{"formula": "ordered Cs0.5Rb0.5BrI2", "sg": "R-3m, rhombohedral", "xc": "r²SCAN+rVV10", "formation energy from the elements [eV atom⁻¹]": -1.2}
{"formula": "InAl4BAs6", "sg": "P3m1, trigonal", "xc": "r2SCAN", "formation energy from the elements [eV atom⁻¹]": -0.4}
{"formula": "K2CdGe", "sg": "Cmcm", "xc": "WC", "remark": "doubtful: it includes the strain energy of another functional's geometry", "formation energy from the elements [eV atom⁻¹]": -0.1}
{"formula": "Ba2Mg6Si2Ge", "sg": "Cm, monoclinic", "xc": "PBEsol", "formation energy from the elements [eV atom⁻¹]": -0.3}